Measurements on unstrained Si (phase not stated) find a smallest direct gap of 3.4 eV (4.2 K, at Γ point). We ran GW (G0W0@r2SCAN) on hexagonal diamond Si (-1% biaxial strain in the (11-20) plane) and found that its calculated E_g (direct) is 1.671 eV.